Task: estimate the HSE06 on r²SCAN geometries result for GaAs (F-43m) with Y on 6.25% of the Ga sites (1.4×10²¹ cm⁻³) (periodic array of neutral dopants, at the undoped r2SCAN lattice, no spin-orbit coupling) (remark: not checked against measurements).
Answer: mean energy of the second-lowest Y d level in the conduction band above the valence band edge 4.67 eV, lowest energy of the second-lowest Y d-like level lying in the conduction band, measured from the valence-band maximum 4.57 eV, maximum energy of the second-lowest Y d level within the conduction band above the VBM 4.74 eV, occupancy of the second-lowest-energy Y d-like state in the CB 0.0 % and on-site Y contribution to the second-lowest Y d state in the conduction band 44 %

Q: What does DFT-r2SCAN give for an O atom (bonded to 4 In; 3.17 Å from the defect) at an O vacancy (charge +2; the missing O was bonded to 2 In and 1 Ga; nearest metals Ga at 2.1 Å, In at 2.2 Å, In at 2.3 Å, In at 3.1 Å and Zn at 3.4 Å) in a-InGaZnO (In:Ga:Zn = 3:1:1) (remark: such values missed their lab check; a learned potential made the glass)?
A: The ¹⁷O quadrupole coupling C_Q (eQV_zz/h) is 1.69 MHz and the asymmetry parameter η of the electric field gradient tensor is 0.74.